Simulation summary

| Compound | Case | Functional | Remark | Minimum energy thermochemically required for the reaction at 0 K [eV] |
|---|---|---|---|---|
| gas-phase dissociative ionization e⁻ + CaMe2 → CaMe + CH3⁺ + 2 e⁻ | - | B2GP-PLYP-D3(BJ)//ωB97X-D3(BJ) | not checked against measurements | 11.79 |
| electron-impact cracking of ZrF2(OH)2 gas to ZrF(OH)2⁺ + F + 2e⁻ | - | ωB97M-V//ωB97X-D3(BJ) | not checked against measurements | 13.50 |
| dissociative attachment process e + SbO2Cl → O⁻ + SbOCl in the gas phase | - | r²SCAN-D4//ωB97X-D3(BJ) | not checked against measurements | 0.85 |
| gas-phase ion-pair formation e⁻ + InMe(nPr) → In(nPr)⁺ + CH3⁻ + e⁻ | - | PBE0-D3(BJ)//ωB97X-D3(BJ) | not checked against measurements | 8.00 |
| gas-phase ion-pair formation e⁻ + Ru(Me-amd)2 → Ru(Me-amd)⁺ + Me-amd⁻ + e⁻ | Me-amd: N,N'-dimethylacetamidinato | ωB97M-V//ωB97X-D3(BJ) | not checked against measurements | 8.49 |
| dissociative attachment process e + LuF3 → F⁻ + LuF2 in the gas phase | - | B2GP-PLYP-D3(BJ)//ωB97X-D3(BJ) | not checked against measurements | 3.06 |
| gas-phase dissociative ionization e⁻ + NiCl2(SMe2) → NiCl2⁺ + Me2S + 2 e⁻ | - | ωB97M-V//ωB97X-D3(BJ) | not checked against measurements; a ground state's spin is unsure; spin-contaminated | 12.48 |
| gas-phase ion-pair formation e⁻ + MeSH → CH3⁺ + SH⁻ + e⁻ | parent molecule: methanethiol | CCSD(T)//ωB97X-D3(BJ) | not checked against measurements | 10.66 |